Calculated properties

r²SCAN+rVV10 predicts that 1L-HfSe2/CoSi2(111) has an energy per unit area to separate the interface into unrelaxed slabs of 0.526 J/m2, an interlayer spacing at the contact of 2.657 Å, a work function Φ of the contact of 5.179 eV and a vacuum level change (sheet-covered minus bare surface) of -0.320 eV.